First-principles data

PBEsol predicts that CuNiTiSi2 (I-4m2) has a formation energy of -0.55 eV/atom.

rVV10 predicts that La2TeSeS (P2/m) has a bulk modulus of 29 GPa.

optB88-vdW predicts that Ge3Se4 (Pbam) (remark: doubtful: it includes the strain energy of another functional's geometry) has a formation energy of -0.15 eV/atom.

SevenNet-l3i5 (machine-learned potential) gives ZrTiZn4 (Pmmm) a lowest optical phonon at the zone centre (negative if imaginary) of 82.55 cm⁻¹.

PBEsol predicts that cubic AlP (biaxially strained by +0.5% in the (110) plane) has a volume of 20.6 Å³/atom.

r2SCAN+SOC predicts that Au2Cu (C2/m) (at the lattice parameters of PdAu2) has a density of states within about 0.2 eV of the Fermi level of 0.291 states/eV per atom.

PBEsol gives RuTaAs (F-43m) a hole mass (harmonic mean over directions) of 0.623 m_e, a shear modulus (Hill average) of 70.63 GPa, a Young's modulus (Hill average) of 190.4 GPa, an elastic constant C11 of 282.6 GPa and an elastic constant C12 of 172.0 GPa.

r²SCAN predicts that Ga5NiSc (P4/mmm) has a density of states within about 0.2 eV of the Fermi level of 0.334 states/eV per atom.

PBEsol predicts that Lu2OSeF2 (R-3m) (biaxially strained by +2% in the (11-20) plane) has a static dielectric constant of 17.1.

PBEsol predicts that Sc2GeTe4 (C2/m) has a calculated smallest direct gap of 0.569 eV.

r²SCAN gives CaSb2SnO6 (R3) (+2.25% shear strain between [1-100] and [0001]) (remark: doubtful) a static dielectric constant of 7.8.

r2SCAN+rVV10 gives SnPbSeTe (Amm2) (biaxially strained by +2% in the (010) plane) a lattice constant a of 4.566 Å, a lattice constant b of 4.346 Å, a lattice constant c of 12.45 Å, a density of 7.159 g/cm³, a mean distance to the nearest neighbour of 2.874 Å and a shortest distance from Se to its first shell of neighbours of 2.687 Å.